Simulation summary

## Au4AgCu2 in Pbam
vdW-DF-cx results
density of states within about 0.4 eV of the Fermi level: 0.305 states/eV per atom

## tetragonal MgLa5Sc2 in I4mm, neutral magnesium interstitial (Mg_i), 32-atom cell
HSE06 results
density of states within about 0.4 eV of the Fermi level: 0.989 states/eV per atom

## trigonal Ga2Al4N5P in P3m1
HSE12 results
density of states within about 0.4 eV of the Fermi level: 0.025 states/eV per atom

## hexagonal NbW4CrN6 in P-6m2, neutral vacancy on the tungsten sublattice (V_W) (site 2 of 2), 48-atom cell
PBEsol results
remark: not the ground state; doubtful
density of states within about 0.4 eV of the Fermi level: 0.487 states/eV per atom
spin polarisation near the Fermi level: 8.21 %
net spin moment of the cell: 1.61 μB
largest spin moment on one atom: 1.873 μB

## monoclinic Ti5Se8 in C2/m, bromine-for-selenium substitution (Br_Se) (site 3 of 3), 1 in 16
HSE06 results
remark: doubtful: the k-mesh, or the interpolation on it, may be too coarse
density of states within about 0.4 eV of the Fermi level: 0.400 states/eV per atom

## tetragonal Sr2Zn3Al5 in P-4m2, neutral antisite zinc on the aluminum sublattice (Zn_Al) (site 2 of 4), 30-atom cell
r2SCAN results
remark: doubtful
density of states within about 0.4 eV of the Fermi level: 0.342 states/eV per atom

## trigonal diniobium carbide in P-3m1, lead-for-niobium substitution (Pb_Nb), 1 in 18
r2SCAN+SOC results
density of states within about 0.4 eV of the Fermi level: 0.382 states/eV per atom

## monoclinic RuCo2Ni2Al5 in Cm, zinc-for-cobalt substitution (Zn_Co) (14-fold site), 1 in 6
HSE06 results
density of states within about 0.4 eV of the Fermi level: 0.197 states/eV per atom
spin polarisation near the Fermi level: 17.50 %
net spin moment of the cell: 6.338 μB
largest spin moment on one atom: 1.516 μB